Simulation summary

Task: estimate the r²SCAN+rVV10 result for the 121Sb Mössbauer resonance in Ba₂Cu₃AgSb₄ in P4̄m2.
Answer: average isomer shift relative to InSb 0.13 mm/s

Task: estimate the r²SCAN result for Ni9RuGa2 in P4/mmm.
Answer: ρ × λ (worst axis) 12.4 ×10⁻¹⁶ Ω m² and spin polarization of the current 57 %

Task: estimate the HSE06 result for Aurivillius Bi₂NbO₅F in Pca2₁.
Answer: computed band gap E_g 3.6 eV

Q: What does r²SCAN give for Y3MgZn4 in R-3m?
A: The density of states at the Fermi level is 0.53 per eV per atom.

Task: estimate the r²SCAN result for Cu6ZnIn in P-6m2.
Answer: density of states at the Fermi level 0.28 per eV per atom

Task: estimate the r²SCAN result for Mg₃AgSn₂ in P4/mmm.
Answer: minimum magnesium–silver bond distance d_min 2.86 Å and minimum magnesium–tin bond distance d_min 3.18 Å

Q: What does r²SCAN give for ZnIn₄Ga₃ in C2/m?
A: The reflectance at 450 nm is 89 %, the reflectance at 550 nm is 88 %, the reflectance at 633 nm is 86 % and the reflectance at 650 nm is 86 %.

Q: What does r²SCAN give for Ca₃NTe in Pm3̄m?
A: The real relative permittivity (n² − k²) at 633 nm is 1.1 and the imaginary permittivity ε″ at 633 nm is 1.6.

Task: estimate the r²SCAN+U result for LuUO₄ in R3̄m.
Answer: Bader volume averaged over Lu sites 11.7 Å^3, Bader volume averaged over U sites 14.4 Å^3 and Bader volume averaged over O sites 12.3 Å^3

Q: What does r²SCAN give for BaAuZn in P-6m2?
A: The real relative permittivity (n² − k²) at 633 nm is -5.6 and the imaginary permittivity ε″ at 633 nm is 13.

Task: estimate the r²SCAN+rVV10 result for CH₆MnN₁₀ in P2₁/c.
Answer: energy above the convex hull 301 meV atom⁻¹, cohesion energy 4.02 eV atom⁻¹ and density ρ 1.85 g/cm3

Q: What does r²SCAN give for K₂SnP₂O₇ in P2₁/c?
A: The bulk modulus K is 32 GPa.

Q: What does r²SCAN give for Ag3Ga2Al6 in R-3m?
A: The formation energy from the elements is 0.0 eV atom⁻¹.

Q: What does r²SCAN+U give for BaTaV₂O₈ in P1?
A: The absolute value of the nuclear quadrupole coupling constant of tantalum is 691 MHz and the highest-frequency Ta NQR line is 141 MHz.

Q: What does r²SCAN give for RbDyO₂ in R3̄m?
A: The B/G is 1.70, the speed of longitudinal sound waves is 4.85 km/s, the transverse speed of sound is 2.78 km/s, the mean sound velocity v_m is 3.09 km/s, the Debye temperature T_D is 358 K and the minimum lattice thermal conductivity is 0.88 W/mK.

Task: estimate the r²SCAN result for MgTi₂Pd₄Zn in R3̄m.
Answer: density of states at the Fermi level 0.70 per eV per atom